1. wolframite-type ScNbO4 [P2/c], neutral O vacancy: r2SCAN change of the net moment by a vacancy 0.00 μB
2. AuBaSn3 [I4mm]: LDA density 8.51 g/cm³, energy above competing phases -28 meV/atom, states at Fermi level 0.24 per eV per atom
3. Ta2V3Si [P63/mmc], (0001) surface: r2SCAN surface energy 2.91 J/m2
4. CaGaSn [P6_3/mmc]: r2SCAN volume 25.6 Å³/atom
5. AlAsGaP [R3m], Br at an interstitial site: the study of a defect (r²SCAN, against HSE06's band edges) defect's formation energy in mid-gap, under the growth that favours it 4.53 eV, interstitial's formation energy in mid-gap, from its element 3.31 eV
6. O8TiW2 [P2/c]: the study of doping limits (r²SCAN, against HSE06's band edges) n-type doping limit below the conduction-band bottom 0.39 eV
7. B5Lu3O12 [Pmna]: HSE06 magnetic moment 0.00 μB/atom
8. O6Te2Th [P2_1/c]: a search for hops corrected in HSE06 (with a learned potential, which alone relaxed some or all structures) migration barrier for interstitial Cu along the easiest path, by HSE06 0.621 eV
9. CaNi [R-3m]: r2SCAN bulk modulus 34 GPa
10. S24Ti7V [Cm]: r²SCAN+rVV10 (remark: the magnetic order is undecided) largest atomic moment 1.06 μB, magnetisation 0.02 T, lead of parallel spins over the best other order -2 meV per magnetic atom
11. S2Sc4Te [Cmcm]: PBEsol bulk modulus 92 GPa
12. Ag4BIr3O32S8 [C2/m]: HSE06 computed band gap with spin-orbit coupling 3.72 eV, density 4.89 g/cm³, energy above competing phases 92 meV/atom
13. BaF6Ir [R-3]: r2SCAN bulk modulus 43 GPa
14. Be2Ge2AsP3 [C2]: DD-r²SCANH with spin-orbit coupling computed band gap 1.46 eV
15. La2NiSb2 [P63/mmc]: r2SCAN volume 28.2 Å³/atom
16. Hg3S2Se [Cc]: HSE06+D3 formation energy -0.25 eV/atom